Simulation summary

At the DFT (PBE) level, PbSiGe2 (No. 115) shows an electronic density of states near the Fermi level (within about 0.2 eV) of 0.085 states/eV per atom.
At the DFT (PBE) level, ScYSb4 (No. 38) shows a lattice constant a of 4.396 Å, a unit-cell edge length b of 4.314 Å, a lattice parameter c of 16.50 Å, a ρ of 6.588 g/cm3, an avg. NN distance r_NN of 3.118 Å and a shortest Sb–neighbor distance in the first coordination shell of 3.080 Å.
At the DFT (r2SCAN) level, a nanosheet of ordered GeSe0.5S0.5 shows a calculated direct gap E_g,dir of 1.219 eV.
According to r2SCAN+rVV10, V3Ga3As8 (No. 174) has a volume per atom of 23.2 Å³/atom.
According to DFT (PBEsol), GeSi2C3 (P63mc) has a softest optical mode frequency at q = 0 (negative if unstable) of 102.2 1/cm, an average high-frequency dielectric constant of 7.451, a polarization-averaged long-wavelength refractive index of 2.730 and a linear birefringence (e-ray index minus o-ray index) of 0.053.
According to DFT (PBEsol), ordered Mg0.5Zn0.5O (No. 8) ((001)-plane biaxial strain: -3%) (remark: doubtful) has a harmonic mean of the directional hole effective masses of 0.876 mₑ.
According to DFT (r2SCAN), a nanosheet of YOBr has a valence band maximum below the vacuum level of 7.55 eV.
Measurements on unstrained Fe4N (fcc, Pm-3m) find an ordered moment of 2.98 μB (for Fe, 300 K, one of two Fe sublattices). At the DFT (PBE) level, Fe4N (No. 221) (ε = +1% along [001], all other strain components zero) shows an electronic density of states near the Fermi level (within about 0.2 eV) of 0.866 states/eV per atom, a spin polarisation of the electronic states near the Fermi level of -67.49 % and a largest atomic spin magnetic moment of 2.946 Bohr magnetons.
According to non-SCC DFTB (tight binding), 4H-SiC ((0001)-plane biaxial strain: +1%) has a softest optical mode frequency at q = 0 (negative if unstable) of 198.9 1/cm.
At the rVV10 level, ordered In0.8Al0.2P (No. 44) (biaxially strained by -2.4% in the (100) plane, cell otherwise fixed) shows a harmonic mean of the directional hole effective masses of 0.182 mₑ.
At the rev-vdW-DF2 level, SiCN2H5BrCl2 (No. 25) (at 1.5 GPa) shows a calculated energy gap of 0.98 eV.
According to DFT (PBEsol), Cu2GaInO4 (P-3m1) has an incompressibility of 146 GPa.